Within DFT (PBEsol), Zr3Pt4As4 (space group I-42m) (remark: without LO-TO splitting) is found to have a top zone-centre optical mode of 251 cm-1.
Within optPBE-vdW, RbNaOsO4 (space group I-4) (remark: without LO-TO splitting) is found to have a top zone-centre optical mode of 847 cm-1.
Within Stillinger-Weber (force field), ordered ZnSe<sub>0.5</sub>Te<sub>0.5</sub> (space group Pmn2<sub>1</sub>) (remark: without LO-TO splitting) is found to have a top zone-centre optical mode of 321 cm-1.
Within PET-MAD-S 1.6 (machine-learned potential), AgCu<sub>2</sub>VSe<sub>4</sub> (silver copper vanadium selenide) (space group P-42m) (remark: without LO-TO splitting) is found to have a top zone-centre optical mode of 331 cm-1.
ordered InP<sub>0.5</sub>As<sub>0.5</sub> (space group P3m1) was studied in DFT (PBEsol) (remark: without LO-TO splitting), where its top zone-centre optical mode equals 320 cm-1.
Hf<sub>5</sub>Pt<sub>3</sub> intermetallic (space group P-4m2) (on the lattice of Ti5Pt3) was studied in PET-MAD-S 1.6 (machine-learned potential) (remark: without LO-TO splitting), where its top zone-centre optical mode equals 279 cm-1.
Within PET-OMat-S (machine-learned potential), Sc<sub>2</sub>Ti<sub>2</sub>BiSb (scandium titanium bismuth antimonide) (space group I4mm) (remark: without LO-TO splitting) is found to have a top zone-centre optical mode of 240 cm-1.
alpha-BrHfN was studied in r2SCAN+D3(BJ) (remark: without LO-TO splitting), where its top zone-centre optical mode equals 697 cm-1.